DFT results

Task: estimate the PET-MAD-S 1.6 (machine-learned potential) result for ordered Cs0.5Rb0.5Hg (P-1).
Answer: energy of formation -0.2 eV/atom

Task: estimate the SCAN+rVV10 result for intermetallic Pd6AgAlGa (Fmm2).
Answer: energy of formation -0.5 eV/atom

Task: estimate the r²SCAN+D3(BJ) result for WMo3ReS10 (tungsten molybdenum rhenium sulfide) (Cm).
Answer: energy of formation -0.9 eV/atom

Q: What does r²SCAN+D3(BJ) give for a sheet of AlBiSe (aluminum bismuth selenide) (P21/m) (1-layer)?
A: The energy of formation is -0.4 eV/atom.

Q: What does PET-OMAD-S (machine-learned potential) give for Ta5NbSi4 (P4/m)?
A: The energy of formation is -0.7 eV/atom.

Task: estimate the r²SCAN result for intermetallic Ca2Cu3 (P-3m1).
Answer: energy of formation -0.1 eV/atom

Q: What does r²SCAN+SOC give for a sheet of Mo2ReSSe5 (Cm) (1-layer) (remark: doubtful: it includes the strain energy of another functional's geometry)?
A: The energy of formation is -0.6 eV/atom.

Q: What does r²SCAN+SOC give for Zr4Cu2Au2AlGa3 (Cmm2)?
A: The energy of formation is -0.6 eV/atom.

Task: estimate the r²SCAN result for ordered Ba0.5Sr0.5WO4 (I-4).
Answer: energy of formation -2.9 eV/atom

Q: What does PET-OMat-S+D3(BJ) (machine-learned potential) give for In2AlP3 (indium aluminum phosphide) (Cm)?
A: The energy of formation is -0.3 eV/atom.

Task: estimate the BEEF-vdW result for intermetallic ScZr2Co (Pnma) (remark: doubtful: it includes the strain energy of another functional's geometry).
Answer: energy of formation -0.2 eV/atom

Task: estimate the SevenNet-l3i5 (machine-learned potential) result for V2Fe3NiZn6 (I4mm).
Answer: energy of formation 0.0 eV/atom